DFT results

Task: estimate the r2SCAN result for the F_O–F_O pair in baddeleyite-type hafnium oxide (charge -2, on the O site with 3 Hf at 2.04 to 2.14 Å).
Answer: Bader charge of Hf (one atom 3.8 Å from the defect's centre) 1.89 e, Bader charge of O (one atom 3.9 Å from the defect's centre) -1.35 e, Bader charge of O (one atom 4.0 Å from the defect's centre) -1.36 e, Bader charge of O (one atom 4.1 Å from the defect's centre) -1.30 e, Bader charge of O (one atom 4.6 Å from the defect's centre) -1.30 e and Bader charge of Hf (one atom 5.1 Å from the defect's centre) 2.50 e